At the r2SCAN-D4//ωB97X-D3(BJ) level, the gas-phase protolysis GeClI3 + HI → GeI4 + HCl (remark: the same calculation in ωB97M-V missed its lab check on activation energies) shows an enthalpy of the singlet transition state relative to the separated reactants at 298 K of 120.6 kJ/mol.

According to r2SCAN+rVV10, EtSH adsorbed on AlN(0001), with OH on three in four of the top Al atoms and H2O on the rest (coverage 1.00 per nm², intact) (remark: the slab has an unscreened polarization field; the surface is metastable, as it has a lower form) has a Q_Bader(adsorbate), net of 0.02 e and an adsorbate-induced shift of the vacuum level of 0.10 eV.

At the PBEsol level, a Mn interstitial defect in zircon-type ZrSiO4 (at the lowest point of the migration energy curve) (remark: not checked against measurements) shows a charge-state +3 relaxation volume, Fermi level pinned to the valence band edge of 10.8 Å³ and a trace of the relaxation volume tensor for q = +3, EF at the CBM of 23.2 Å³.

At the PBEsol level, diffusion of the pair of substitutional Mo and a vacancy on Si sites in bulk fluorite NiSi2 (remark: not checked against measurements; not relaxed in its magnetic state) shows a diffusion barrier of 2.25 eV.

According to r2SCAN on HSE06 geometries, C on Si's site next to Hf on Si's site in β-Si3N4 (space group P63/m) (charge -3, spin 1/2, about C1 symmetry, nucleus: N with 3 Si at 1.69 to 1.81 Å, 2.67 Å from the atom with the most spin) (remark: in a test radical the isotropic part was over 25% off the all-electron value) has an isotropic ¹⁴N hfcc of 14.0 MHz and a ¹⁴N dipolar HFCC A_dip (A∥ = A_iso + 2A_dip) of 1.42 MHz.

According to HSE06 on r2SCAN geometries, an O atom (bonded to 3 In and 1 Zn; 3.23 Å from the defect) at an O vacancy (charge +2; the missing O was bonded to 2 In and 1 Ga; nearest metals Ga at 2.1 Å, In at 2.3 Å, In at 3.2 Å, In at 3.2 Å and Zn at 4.0 Å) in low-density amorphous structure of InGaZnO4 at 4.75 grams per cubic centimetre (remark: such values missed their lab check; a learned potential made the glass; includes a lasting rearrangement of the glass) has a ¹⁷O QCC (C_Q) of 2.93 MHz.

At the HSE06 level, HfO2:(Ba,Ta) in the polar Pca2₁ phase, on 6.25% and 12.5% of cation sites respectively (unstressed, one Hf26Ta4Ba2O64 special quasi-random structure, single-domain, long axis labelled 1, positive 3 along the polarization relative to the fluorite parent phase) (remark: not checked against measurements) shows an elastic stiffness constant C44 of 90 GPa, an elastic stiffness constant C55 of 68 GPa and an elastic stiffness constant C66 of 106 GPa.

According to RPBE//rev-vdW-DF2, the reaction Ti(N(CH3)2)3(Cp)* → Ti(cyclo[CCHCHCHCH])(N(CH3)2)3* + H* on Si-terminated C54-TiSi2(111) precovered with 3.3 N(CH3)2 per nm² (1.82 nm² cell) (remark: the barrier may be far too high, as the top wasn't joined to the reactant; no saddle, as the path falls straight to the products; the reactant is unbound in this method, so this means little) has an Ea along the proposed path (from the adsorbed reactant) of 2.49 eV.

At the RPBE level, the O-vacancy pair (O_i–v_Al) in cubic Al2 Ca1 (space group Fd-3m) (remark: not checked against measurements) shows an E_f − E_f,min for O sites, Al-rich limit bounded by zero native defect formation energy of 1.33 eV, an E_f − E_f,min for O sites, Ca-rich limit bounded by zero native defect formation energy of 0.35 eV and a defect formation energy relative to the lowest-energy O site, with chemical potentials halfway between their extremes of 0.84 eV.

At the HSE06 on r2SCAN geometries level, a Zn atom (bonded to 4 O; 3.66 Å from the defect) at an O vacancy (charge 0; the missing O was bonded to 2 Ga and 1 Zn; nearest metals Ga at 1.2 Å, Ga at 1.6 Å, Zn at 2.1 Å, Zn at 2.8 Å and Ga at 3.2 Å) in amorphous Ga-Zn oxide (Ga:Zn = 1:1) (remark: such values missed their lab check; a learned potential made the glass) shows a QCC C_Q for Zn-67 of 20.0 MHz.

At the transition-state theory with Eckart tunneling on PBE0-D3(BJ)//ωB97X-D3(BJ) level, the gas-phase oxygen atom transfer reaction PtCl2(CO)2 + N2O → PtOCl2(CO)2 + N2 (remark: the same calculation in ωB97M-V missed its lab check on rates; a lower saddle may exist; needs a change of spin, so may be far slower; a path in another spin may be far faster; strong spin-orbit coupling is left out; a far lower saddle may exist) shows a base-10 logarithm of the bimolecular rate constant in cm³ molecule⁻¹ s⁻¹ for the triplet path at 100 °C in the high-pressure limit of -55.7, a base-10 logarithm of the bimolecular rate constant in cm³ molecule⁻¹ s⁻¹ for the triplet path at 200 °C in the high-pressure limit of -46.5, a base-10 logarithm of the bimolecular rate constant in cm³ molecule⁻¹ s⁻¹ for the triplet path at 300 °C in the high-pressure limit of -40.5 and a base-10 logarithm of the bimolecular rate constant in cm³ molecule⁻¹ s⁻¹ for the triplet path at 400 °C in the high-pressure limit of -36.3.

At the LAK on r2SCAN geometries level, an In atom (bonded to 5 O; 3.50 Å from the defect) at an O vacancy (charge +2; the missing O was bonded to 2 In, 1 Ga and 1 Zn; nearest metals In at 2.0 Å, Ga at 2.1 Å, In at 2.6 Å, Zn at 2.8 Å and Zn at 3.2 Å) in non-crystalline In–Ga–Zn oxide with [In]:[Ga]:[Zn] = 3:1:2 (remark: such values missed their lab check, which had only other elements; a learned potential made the glass; includes a lasting rearrangement of the glass; the sign means little, as η is near 1) shows a ¹¹⁵In NQCC (C_Q) of -134 MHz.

At the HSE06-D3(BJ)//r2SCAN+rVV10 level, the ligand transfer F* + AlCl(CH3)2 → Cl* + AlF(CH3)2, which hands Cl to a top Ni atom (originally bonded to 5 F) on NiF2(110) (1.20 nm² cell) (remark: r2SCAN+rVV10 missed its lab check on barriers; no saddle was found; the ligand ends on another atom) shows an Ea from the adsorbed state of 1.48 eV.

According to r2SCAN on HSE06 geometries, the Ca-In pair (Ca_Ga–In_Ga) in monoclinic gallia (charge +1, spin 1, on the Ga site with 6 O at a mean 2.00 Å and the Ga site with 6 O at a mean 2.00 Å, about C1 symmetry, nucleus: O with 2 Ga at 1.91 to 2.08 Å and 1 Ca at 2.32 Å, with the most spin) (remark: in a test radical the isotropic part was over 25% off the all-electron value) has a ¹⁷O A_iso of -46.2 MHz and a ¹⁷O dipolar hyperfine coupling T (A∥ = a_iso + 2T) of -54.5 MHz.

At the r2SCAN+rVV10 level, a free-standing (110) slab of tetragonal (P42/nmc) Hf0.5Zr0.5O2 with 2 cation layers (hkl referred to a 3.6×3.6×5.2 Å cell, Hf/Zr alternating planes, in-plane cell optimized but areas taken as cut, clean surfaces) (remark: not checked against measurements) shows an E(parent bulk) − E(monoclinic P21/c bulk) of 94.9 meV per cation.

At the r2SCAN level, O solute diffusion along the fcc-Au Σ7 (321)/[-111] symmetric tilt GB (remark: this method missed its lab check) shows a Q along [-111] (formation + migration) of 0.29 eV, a Q along [1-45] (formation + migration) of 0.43 eV, a minimum activation energy over directions, referenced to bulk diffusion of -0.28 eV and a Qgb,min − Q_bulk + E_seg of -0.66 eV.